Computed values

Task: estimate the rev-vdW-DF2 result for 1T-HfSe2 (under +3.6% shear between [11-20] and [0001]).
Answer: lowest zone-center optical phonon frequency (negative if imaginary) 99.67 cm-1

Task: estimate the DFT (PBE) result for a sheet of SbVC2 (-1.2% equibiaxial in-plane strain).
Answer: lowest zone-center optical phonon frequency (negative if imaginary) 101.4 cm-1

Task: estimate the DFT (PBE) result for AlRu (P-6m2).
Answer: lowest zone-center optical phonon frequency (negative if imaginary) 228.8 cm-1

Task: estimate the GFN1-xTB (tight binding) result for B2NAs (P-4m2) (ε_biax = -1% in the (110) plane).
Answer: lowest zone-center optical phonon frequency (negative if imaginary) 308.0 cm-1

Q: What does DFT (PBE) give for α-quartz SiO2 (P3121)?
A: The lowest zone-center optical phonon frequency (negative if imaginary) is 114.3 cm-1.

Q: What does PBE+D4 give for AlBN2 (P-6m2)?
A: The lowest zone-center optical phonon frequency (negative if imaginary) is -49.26 cm-1.

Q: What does PET-OMat-S (machine-learned potential) give for a sheet of Cu2WS4 (+2% uniaxial strain in its plane, at right angles to a shortest lattice vector)?
A: The lowest zone-center optical phonon frequency (negative if imaginary) is 90.10 cm-1.

Q: What does DFT (LDA) give for AgLaO2 (R-3m) (uniaxial [0001] strain of -1%)?
A: The lowest zone-center optical phonon frequency (negative if imaginary) is 87.07 cm-1.

Q: What does DFT (LDA) give for ordered Sc0.5In0.5N (P4/mmm) (uniaxial [110] strain of -1%)?
A: The lowest zone-center optical phonon frequency (negative if imaginary) is 145.8 cm-1.

Q: What does DFT (PBEsol) give for Al2Mg (P-3m1)?
A: The lowest zone-center optical phonon frequency (negative if imaginary) is 127.7 cm-1.

Q: What does PET-OMat-S (machine-learned potential) give for Cu2NiCo (P3m1)?
A: The lowest zone-center optical phonon frequency (negative if imaginary) is 44.45 cm-1.

Task: estimate the PET-OMAD-S (machine-learned potential) result for AuAg3In (R3m).
Answer: lowest zone-center optical phonon frequency (negative if imaginary) 42.99 cm-1

Q: What does DFT (PBEsol) give for AlFe2V (Fm-3m)?
A: The lowest zone-center optical phonon frequency (negative if imaginary) is 236.1 cm-1.

Q: What does DFT (PBE) give for ordered Ga0.5Al1.5S3 (R3) (ε_biax = +1.6% in the (0001) plane)?
A: The lowest zone-center optical phonon frequency (negative if imaginary) is 105.8 cm-1, the mean high-frequency relative permittivity is 8.139 and the isotropically averaged refractive index n(λ → ∞) is 2.853.

Q: What does DFT (r2SCAN) give for fluorite-type CoSi2 (P = 5 GPa)?
A: The lowest zone-center optical phonon frequency (negative if imaginary) is 356.4 cm-1.

Q: What does DFT (LDA) give for EuGe2-type CaSi2 (P-3m1) (ε_biax = -0.75% in the (11-20) plane)?
A: The lowest zone-center optical phonon frequency (negative if imaginary) is 194.0 cm-1.

Task: estimate the MACE-MPA-0+D3(BJ) (machine-learned potential) result for Sr2BiNbO6 (I4/m).
Answer: lowest zone-center optical phonon frequency (negative if imaginary) -113.0 cm-1

Task: estimate the PET-OMat-S (machine-learned potential) result for wurtzite InSb (P63mc) (+3% biaxial strain in the (11-20) plane).
Answer: lowest zone-center optical phonon frequency (negative if imaginary) 32.56 cm-1

Task: estimate the SevenNet-0 (machine-learned potential) result for Sn3GeO8 (Cmmm).
Answer: lowest zone-center optical phonon frequency (negative if imaginary) 115.4 cm-1

Q: What does PET-MAD-S 1.6 (machine-learned potential) give for a sheet of InS?
A: The lowest zone-center optical phonon frequency (negative if imaginary) is 38.98 cm-1.

Task: estimate the vdW-DF-C09 result for 1T-NbTe2 (P-3m1) (ε_biax = +3% in the (0001) plane).
Answer: lowest zone-center optical phonon frequency (negative if imaginary) 108.2 cm-1

Q: What does MACE-MPA-0 (machine-learned potential) give for BaGeF6 (R-3m) (ε_biax = +1.6% in the (0001) plane)?
A: The lowest zone-center optical phonon frequency (negative if imaginary) is 42.60 cm-1.

Q: What does DFT (PBEsol) give for GaTlF4 (I-4m2)?
A: The lowest zone-center optical phonon frequency (negative if imaginary) is -31.10 cm-1.

Task: estimate the PET-OMat-S (machine-learned potential) result for Ti2ZrN3 (P-3m1).
Answer: lowest zone-center optical phonon frequency (negative if imaginary) 144.8 cm-1